Crystal; System; Theory; Remark; (0/-1) charge transition level above the VBM of monoclinic HfO₂ [eV]; (-1/-2) charge transition level above the VBM of monoclinic HfO₂ [eV]
O interstitial (O_i) near the interface, m-HfO₂(001) on a-SiO₂; 2.2 Å into the monoclinic HfO2 from interface 1, bonded to 2 Hf + 1 O at charge +2, bonded to 2 Hf + 1 Si at charge -2; r2SCAN; "one site in one model; a metastable level in HSE06; the defect moves or rebonds away from this site; not converged with the cell's size; its depth differs with its charge; the same calculation in HSE06 missed its lab check"; 1.34; 1.03